1. LiCaSi2 (Pnma): r2SCAN+rVV10 magnetic moment per atom 0.00 μ_B/atom
2. CaTb2S4 (I-42d), no spin: r2SCAN bulk modulus 74 GPa
3. CsSrH3 (Pm-3m): r2SCAN ΔH_f -0.48 eV atom⁻¹
4. orthorhombic ZnMgSbN3 (Cmc2_1): r2SCAN+rVV10 cell volume per atom 13.1 Å³/atom
5. monoclinic ordered Zr1.5Ti0.5GeO6 (C2): PBE0 cell volume per atom 10.5 Å³/atom
6. half-Heusler SnAuSc: r2SCAN+rVV10 hole effective mass in the heaviest direction 0.50 m_0, splitting between the top two valence bands at the VBM 0.00 eV, minimum energy separation to the next conduction band for states near the CBM 1.19 eV, closest approach in energy of the top valence band to the next lower band around the VBM 0.00 eV, larger of the average electron and hole effective masses 0.53 m_0, electron vs. hole anisotropy contrast 1.0
7. monoclinic NiFeSi2 (P2_1), element: Ni: r2SCAN, harmonic lowest zone-centre optical mode frequency calculated with r2SCAN (negative if imaginary) 173 cm-1, highest Γ-point phonon frequency without LO-TO splitting (r2SCAN) 459 cm-1, lowest phonon frequency at cell-doubling wave vectors from r2SCAN (negative values denote imaginary modes) 137 cm-1, frequency of the leading phonon instability in r²SCAN (negative, 0 if no mode is unstable) 0 cm-1, ω_max (r2SCAN) 484 cm-1, mean vibrational frequency from the r²SCAN functional 288 cm-1
8. triclinic strontium lithium aluminum nitride (LiSrAl3N4) (P-1): r2SCAN mass per unit volume 3.72 g/cm³, formation energy with respect to competing phases -16 meV per atom, E_coh 5.07 eV atom⁻¹ [experimental value: density 3.67 g/cm³ (Eu2+-activated phosphor)]
9. hexagonal CoKO2 (P6_3/mmc): r2SCAN+rVV10 mass per unit volume 4.98 g/cm³, E_coh 4.39 eV atom⁻¹ [experimental value: CoKO2 (tetragonal, P4/nmm): density 3.65 g/cm³ (powder, directly measured, not X-ray density)]
10. orthorhombic SnPbS2 (Pmc2_1): r2SCAN+rVV10 hole effective mass in the heaviest direction 1.30 m_0, splitting between the top two valence bands at the VBM 0.52 eV, minimum energy separation to the next conduction band for states near the CBM 0.69 eV, closest approach in energy of the top valence band to the next lower band around the VBM 0.19 eV, absolute CBM offset between spin channels 0.00 eV, magnitude of the exchange splitting of the valence band edge 0.00 eV
11. tetragonal Sn2BaSeI4 (I4/mcm): r2SCAN+rVV10, averaged at 300 K ⟨m_h*⟩ 0.46 m_0
12. orthorhombic CuLiS4 (Pna2_1): r2SCAN, from the optical spectrum plasma frequency ω_p of the free electrons 3.08 eV
13. cubic AlLiC (F-43m), element: Li: r2SCAN lithium binding energy (weakest-bound atom) 1.49 eV, Li extraction potential at the weakest-binding occupied site 1.49 V, negative of the relaxation volume of the lowest-energy Li vacancy 3.6 Å³, change in total magnetization of the cell upon extraction of one lithium atom 0.00 Bohr magnetons
14. orthorhombic GaPdY (Pnma): PBE ΔH_f -0.90 eV atom⁻¹
15. monoclinic BiPb2TlTe4 (C2/m): r2SCAN+rVV10 magnetic moment per atom 0.00 μ_B/atom
16. rhombohedral ThMgN2 (R-3m): HSE06 calculated minimum direct energy gap 3.19 eV